DFT results

MACE-MPA-0 (machine-learned potential) predicts that the RhNi2Zn3 (101) surface (No. 123) (thickness t = 8.3 Å) has a surface energy of 1.83 J m-2.

DFT-PBEsol predicts that the Sc2AlN3 (100) surface (No. 11) (thickness t = 16.0 Å) has a surface energy of 3.64 J m-2.